First-principles data

compound, space group, case, method, result
CaNiZn, Imma, at 3 GPa, PW91, mean density of states in a window of roughly ±0.2 eV centred on E_F 0.616 states/eV per atom
Pd9In2Sn, P-3m1, -, PET-OMat-S (machine-learned potential), elastic stiffness coefficient c44 34.65 GPa; Poisson's ratio (Hill) 0.369; polycrystalline longitudinal elastic wave velocity v_l 4.212 km/s; polycrystalline shear wave velocity 1.919 km/s; Debye characteristic temperature from elastic data 253.1 K
TaN, P63/mmc, -1% biaxial strain in the (11-20) plane, SCAN, mean density of states in a window of roughly ±0.2 eV centred on E_F 0.148 states/eV per atom
rhombohedral CaPbC2O6, No. 148, -, DFT-PBEsol, lowest optical-branch frequency at the BZ center (negative for an imaginary mode) 45.37 cm-1